DFT results

crystal, space group, system, functional, length of the most stretched Ga–N bond at 35% shear strain [Å]
gallium mononitride, No. 186, "wurtzite, (10-11)[-12-10] shear, all other stress components relaxed", DFT (r2SCAN), 2.092